Simulation summary

Formula & Symmetry & Theory & ΔE_f [eV/atom] \\
\hline
PtAu₄Mg₄ & I4/mmm, no. 139 & PET-MAD-S 1.6 (machine-learned potential) & -0.55 \\